First-principles data

## bismuth magnesium vanadium oxide BiMg₂VO₆ (Pnma, no. 62)
PBE+D3 results
lattice constant a: 12.210 Å
lattice constant b: 5.472 Å
lattice constant c: 7.936 Å